First-principles data

Formula	Space group	Theory	Result	experiment
O'3-sodium nickelate	C2/m, monoclinic	r²SCAN+U	density 4.80 g/cm³; decomposition energy (negative if stable) -28 meV/atom	density 4.72 g/cm³ (monoclinic low-temperature form)
Ca4ZnAl2Si3Te2	P6_3/mmc, hexagonal	HSE06	density 3.47 g/cm³; decomposition energy (negative if stable) 29 meV/atom	-
TlPb2As2	R-3m, rhombohedral	rev-vdW-DF2	density 9.19 g/cm³; total DOS at the Fermi energy 0.451 per eV per atom	-
Ca7Pb6La2Ge6Si3O34	P-6	r²SCAN	density 5.34 g/cm³; decomposition energy (negative if stable) 20 meV/atom; crystal binding energy relative to isolated atoms 5.47 eV atom⁻¹	-
Al5SiO2N5	P63mc	r²SCAN	density 3.49 g/cm³; decomposition energy (negative if stable) 121 meV/atom; crystal binding energy relative to isolated atoms 5.90 eV atom⁻¹	Al5SiO2N5 (12H): density 3.37 g/cm³ (calculated from lattice parameters)
NaInS2	R-3m, rhombohedral	r²SCAN	density 3.99 g/cm³; decomposition energy (negative if stable) -72 meV/atom; crystal binding energy relative to isolated atoms 3.45 eV atom⁻¹	-
NaGaTe2	P3m1, trigonal	r²SCAN+rVV10	density 4.63 g/cm³; decomposition energy (negative if stable) 197 meV/atom; crystal binding energy relative to isolated atoms 2.80 eV atom⁻¹; total DOS at the Fermi energy 0.16 per eV per atom	-
Sc3SeS2	Fddd	r²SCAN	density 4.14 g/cm³; decomposition energy (negative if stable) 39 meV/atom; crystal binding energy relative to isolated atoms 5.43 eV atom⁻¹; total DOS at the Fermi energy 0.50 per eV per atom	-
Cu3HfTa3O11	C2/c, monoclinic	r²SCAN+U	density 8.43 g/cm³; decomposition energy (negative if stable) 43 meV/atom	-
Mg5Cu12Al12	I-43m, cubic	r²SCAN	density 4.86 g/cm³; decomposition energy (negative if stable) 87 meV/atom; crystal binding energy relative to isolated atoms 3.55 eV atom⁻¹; total DOS at the Fermi energy 0.31 per eV per atom	-
CaTc2Zn3	P6/mmm, hexagonal	GGA-PBEsol	density 7.25 g/cm³; decomposition energy (negative if stable) 275 meV/atom; total DOS at the Fermi energy 0.98 per eV per atom	-
Ag3Au5S4	R-3m	r²SCAN	density 9.56 g/cm³; decomposition energy (negative if stable) 3 meV/atom; crystal binding energy relative to isolated atoms 3.26 eV atom⁻¹	-
Cs2HgTiO4	P2_1/m, monoclinic	r²SCAN+U	density 5.99 g/cm³; decomposition energy (negative if stable) 53 meV/atom	-
FeCu	P4/mmm, tetragonal	OFR2	density 8.65 g/cm³; total DOS at the Fermi energy 0.70 per eV per atom	-
SrMn4Be10As10	C2/m, monoclinic	r²SCAN	density 4.66 g/cm³; decomposition energy (negative if stable) 41 meV/atom; crystal binding energy relative to isolated atoms 3.59 eV atom⁻¹	-
LiHoMgWN4	I-4, tetragonal	r²SCAN	density 6.62 g/cm³; decomposition energy (negative if stable) 76 meV/atom	-
HfTiBe2Si2	P-3m1	r²SCAN	density 6.25 g/cm³; decomposition energy (negative if stable) 19 meV/atom; crystal binding energy relative to isolated atoms 5.28 eV atom⁻¹; total DOS at the Fermi energy 0.17 per eV per atom	-
Al2Ta6O11	P-3m1, trigonal	r²SCAN	density 9.86 g/cm³; decomposition energy (negative if stable) -9 meV/atom; crystal binding energy relative to isolated atoms 7.26 eV atom⁻¹	-
FeCo4Ni	P4/mmm, tetragonal	r²SCAN	density 8.79 g/cm³; decomposition energy (negative if stable) 46 meV/atom; crystal binding energy relative to isolated atoms 4.72 eV atom⁻¹; total DOS at the Fermi energy 0.50 per eV per atom	-
Cu5Te4	Amm2	r²SCAN	density 7.19 g/cm³; decomposition energy (negative if stable) 6 meV/atom; crystal binding energy relative to isolated atoms 3.25 eV atom⁻¹; total DOS at the Fermi energy 0.41 per eV per atom	-
Hf3ZrO8	P1, triclinic	r²SCAN	density 9.00 g/cm³; decomposition energy (negative if stable) 0 meV/atom; crystal binding energy relative to isolated atoms 7.75 eV atom⁻¹	-
LaRu2Sn2	P4/nmm, tetragonal	r²SCAN	density 8.71 g/cm³; decomposition energy (negative if stable) 84 meV/atom; crystal binding energy relative to isolated atoms 4.97 eV atom⁻¹; total DOS at the Fermi energy 0.70 per eV per atom	-
GaSiS	R-3m, rhombohedral	r²SCAN+D4	density 3.37 g/cm³; decomposition energy (negative if stable) 25 meV/atom	-
Ti2WTl	Fm-3m, cubic	r²SCAN	density 11.59 g/cm³; decomposition energy (negative if stable) 169 meV/atom; crystal binding energy relative to isolated atoms 4.75 eV atom⁻¹; total DOS at the Fermi energy 0.68 per eV per atom	-